Calculated properties

DFT-r2SCAN run on In-doped antipolar orthorhombic Pbca HfO2 with 6.25% In on the cation sites and 1.56% charge-compensating O vacancies on the O sites, in-plane cell vectors of the polar phase's (111) plane scaled by -2% biaxial strain, own orientation of lowest energy, one special quasi-random Hf30In2O63 cell (remark: not checked against measurements) finished: total energy relative to the ferroelectric orthorhombic (Pca2_1) film = -10.5 meV per formula unit
PBEsol ΔSCF on r2SCAN+rVV10 geometries run on clean C54-TiSi2(001), Cl atom (bonded to Ti of the surface) of reacted SiH3Cl (split into SiH3 (on Si and Ti) and Cl (on Ti)), θ = 0.64 nm⁻² (remark: its lab check passed, but had no case like this; the thin slab distorts; the surface is metastable, as it has a lower form; other products may be lower) finished: binding energy of the Cl 2p3/2 photoemission line (zero at the Fermi level, calibrated using one measured line) = 198.08 eV
G0W0@ωB97X-D3(BJ)//ωB97X-D3(BJ) run on gaseous Zr(OMe)3(OSiMe3), name: trimethoxo(trimethylsiloxo)zirconium (remark: not checked against measurements) finished: IE of occupied level 13, numbered from the top with degenerate levels merged = 15.3 eV, IE of occupied level 14, numbered from the top with degenerate levels merged = 15.9 eV, IE of occupied level 15, numbered from the top with degenerate levels merged = 21.7 eV, IE of occupied level 16, numbered from the top with degenerate levels merged = 21.8 eV, IE of occupied level 17, numbered from the top with degenerate levels merged = 22.7 eV, IE of occupied level 18, numbered from the top with degenerate levels merged = 28.3 eV
PBEsol (partly with r2SCAN force constants) + T-matrix and Boltzmann transport run on 4H-SiC (space group P63mc), Re on C's site, 4H polytype, quasi-cubic (k) C site, charge +3, Re relaxed off the site, no free-carrier scattering, 1e20 defects/cm³, averaged over directions (remark: the same calculation in r2SCAN missed its lab check on dopants that give free carriers; the defect's scattering is probably a little low; from a small supercell, whose images affect the defect strongly) finished: κ_ph at T = 200 K = 125 W/m-K, κ_ph at T = 400 K = 73.8 W/m-K, κ_ph at T = 600 K = 56.6 W/m-K